DFT results

Q: What does r2SCAN give for BaF₂ (barium fluoride) (Fm3̄m, #225) (fluorite structure, uniaxial tension along [100], all other stress components relaxed) (remark: past the first instability in r2SCAN)?
A: The relative change in volume ΔV/V0 under 47.5% tensile strain is 36.4 %, the relative change in volume ΔV/V0 under 50% tensile strain is 40.5 %, the relative change in volume ΔV/V0 under 52.5% tensile strain is 44.8 %, the relative change in volume ΔV/V0 under 55% tensile strain is 49.5 % and the relative change in volume ΔV/V0 under 57.5% tensile strain is 54.5 %.

Q: What does r2SCAN+rVV10 give for Y-doped polar orthorhombic Hf₀.₇₅Zr₀.₂₅O₂ (Pca2₁) with Y on 12.5% of cation sites and charge-compensating vacancies on 3.12% of O sites (fully relaxed, single Hf₂₁Zr₇Y₄O₆₂ SQS)?
A: The average Z*_Born(Y) is 3.95 e, the average Z*_Born(Hf) is 5.14 e, the average Z*_Born(Zr) is 5.27 e and the average Z*_Born(O) is -2.59 e.